When the reaction Al(Me-amd)* → Al* + Me-amd* on Al/Ir-terminated IrAl(110) (Me-amd: N,N'-dimethylacetamidinate) is calculated with rev-vdW-DF2 (remark: the saddle has no imaginary mode on a rigid slab; DFT didn't follow the whole path), the Al-N bond length in the transition state (breaking bond) is 1.93 Å, the q_ads(TS), net Bader charge is 0.91 e and the zero-point energy correction to the forward activation energy is -0.03 eV. When *Al(N(CH3)2)(acac) → *Al(acac) + *N(CH3)2 over CoAl(110) (Al/Co termination, acac = acetylacetonate) (acac: acetylacetonate) is calculated with rev-vdW-DF2, the Al-N bond length in the transition state (breaking bond) is 2.53 Å, the magnitude of the TS imaginary frequency with the slab atoms held fixed is 58 1/cm, the q_ads(TS), net Bader charge is 0.29 e and the zero-point energy correction to the forward activation energy is -0.05 eV. We ran rev-vdW-DF2 on the reaction Al(N(CH3)2)(Me-amd)* → Al(N(CH3)2)* + Me-amd* on Al-terminated RuAl(100) (Me-amd: N,N'-dimethylacetamidinate) and found that its Al-N bond length in the transition state (breaking bond) is 3.47 Å, its magnitude of the TS imaginary frequency with the slab atoms held fixed is 53 1/cm, its q_ads(TS), net Bader charge is -1.59 e and its zero-point energy correction to the forward activation energy is 0.03 eV. We ran rev-vdW-DF2 on the reaction Al(N(CH3)2)2* → Al(N(CH3)2)* + N(CH3)2* on Al-terminated θ-CuAl2(001) (remark: the surface itself rearranges) and found that its Al-N bond length in the transition state (breaking bond) is 3.64 Å, its magnitude of the TS imaginary frequency with the slab atoms held fixed is 59 1/cm and its zero-point energy correction to the forward activation energy is -0.05 eV. We ran rev-vdW-DF2 on the reaction Al(N(CH3)2)3* → Al(N(CH3)2)2* + N(CH3)2* on Al/Rh-terminated RhAl(110) precovered with 12.4 F per nm² (slab area 1.77 × 10⁻¹⁴ cm² per cell) (remark: the layer has a lower arrangement that the search missed; the surface itself rearranges; the layer rearranges into a lower form than its reference; may include a further rebuilding of the surface) and found that its Al-N bond length in the transition state (breaking bond) is 2.52 Å, its magnitude of the TS imaginary frequency with the slab atoms held fixed is 37 1/cm, its q_ads(TS), net Bader charge is 0.34 e and its zero-point energy correction to the forward activation energy is -0.03 eV. We ran rev-vdW-DF2 on the reaction Al(Me-amd)(CH3)2* → Al(CH3)2* + Me-amd* on Ru(10-11) (Me-amd: N,N'-dimethylacetamidinate) and found that its Al-N bond length in the transition state (breaking bond) is 2.78 Å, its magnitude of the TS imaginary frequency with the slab atoms held fixed is 126 1/cm, its q_ads(TS), net Bader charge is 0.14 e and its zero-point energy correction to the forward activation energy is -0.04 eV. We ran rev-vdW-DF2 on the reaction Al(CH3CH(CH3)O)(N(CH3)2)* → Al(CH3CH(CH3)O)* + N(CH3)2* on Al-terminated γ-TiAl(110) and found that its Al-N bond length in the transition state (breaking bond) is 3.28 Å, its magnitude of the TS imaginary frequency with the slab atoms held fixed is 83 1/cm, its q_ads(TS), net Bader charge is -0.97 e and its zero-point energy correction to the forward activation energy is -0.05 eV. When the reaction Al(N(CH3)2)2(CH3O)* → Al(N(CH3)2)(CH3O)* + N(CH3)2* on Al-terminated Al3Ta(110) is calculated with rev-vdW-DF2, the Al-N bond length in the transition state (breaking bond) is 2.97 Å, the magnitude of the TS imaginary frequency with the slab atoms held fixed is 146 1/cm and the zero-point energy correction to the forward activation energy is -0.07 eV. We ran rev-vdW-DF2 on Al–N(CH3)3 bond cleavage, Al(N(CH3)3)* → Al* + N(CH3)3*, on Al/Ni-terminated NiAl (110) and found that its Al-N bond length in the transition state (breaking bond) is 3.51 Å, its magnitude of the TS imaginary frequency with the slab atoms held fixed is 52 1/cm, its q_ads(TS), net Bader charge is 0.67 e and its zero-point energy correction to the forward activation energy is -0.08 eV. We ran rev-vdW-DF2 on the decomposition of adsorbed Al(N(CH3)2)F2 to adsorbed AlF2 and N(CH3)2 on aluminum-terminated Al3Ti(110) and found that its Al-N bond length in the transition state (breaking bond) is 2.90 Å, its magnitude of the TS imaginary frequency with the slab atoms held fixed is 167 1/cm, its q_ads(TS), net Bader charge is -1.43 e and its zero-point energy correction to the forward activation energy is -0.04 eV. We ran rev-vdW-DF2 on Al(Me-amd)(C2H5)2(a) → Al(C2H5)2(a) + Me-amd(a) over Al3Sc(111) with Al/Sc termination (Me-amd: N,N'-dimethylacetamidinate) and found that its Al-N bond length in the transition state (breaking bond) is 2.91 Å, its magnitude of the TS imaginary frequency with the slab atoms held fixed is 78 1/cm, its q_ads(TS), net Bader charge is -0.90 e and its zero-point energy correction to the forward activation energy is -0.05 eV. We ran rev-vdW-DF2 on the dissociation of adsorbed AlH(N(CH3)3) into adsorbed AlH and adsorbed N(CH3)3 on Rh(111) and found that its Al-N bond length in the transition state (breaking bond) is 3.26 Å, its magnitude of the TS imaginary frequency with the slab atoms held fixed is 71 1/cm, its q_ads(TS), net Bader charge is 1.23 e and its zero-point energy correction to the forward activation energy is -0.07 eV.